First-principles data

- chalcopyrite BeSiP2(211) surface: r²SCAN E_surf 1.28 J m-2
- K3AuO2 (space group Ibam, no. 72): HSE06 calculated bandgap 3.53 eV
- YPdSb (space group P63mc, no. 186): r²SCAN+rVV10 elastic shear modulus 47 GPa, Young modulus 120 GPa
- ReCoOs2 (space group Cmcm): r²SCAN elastic shear modulus 217 GPa, Young modulus 549 GPa
- Hf3Si4AsTe (space group Amm2, no. 38): r²SCAN formation enthalpy -0.70 eV atom⁻¹
- Zn4Fe2O7 (space group P21/m, no. 11): r²SCAN+U crystal density 3.07 g/cc, formation energy with respect to competing phases 179 meV per atom
- Y2Co3NiSi4 (space group P-4m2), (001) surface, slab: large: RPBE RPBE ΔE_ads(*H) -0.20 eV, RPBE ΔE_ads(*N) -1.13 eV, difference in energy of adsorption (H minus N) at the GGA-RPBE level 0.93 eV
- Ta2O5 (space group C2/c, no. 15): r²SCAN formation enthalpy -2.98 eV atom⁻¹ [expt.: Ta2O5 (β): formation enthalpy -489 kcal/mol, or -3.029 eV/atom (powder, 298.15 K, combustion bomb calorimetry)]
- ordered Sn0.5Ge2.5As (space group R3m, no. 160): r²SCAN+rVV10 B0 57 GPa
- Nb7Ir22Zn7(001) surface (space group C2/m, no. 12): PET-MAD, on structures that it relaxed and DFT didn't (remark: on (001), next to Zn) MLIP energy of adjacent coadsorbed H2 fragments (MLIP-relaxed structures) -0.03 eV
- ZnAl2SiAs4 (space group I-4), (100) surface, slab: large: the study of adsorption in HSE06+D4 (starting from r²SCAN's structures) energy of adsorption of CO from the D4-corrected HSE06 hybrid functional -0.74 eV
- fluorite-type PtGa2(111) surface (space group Fm-3m, no. 225): r²SCAN E_surf 0.96 J m-2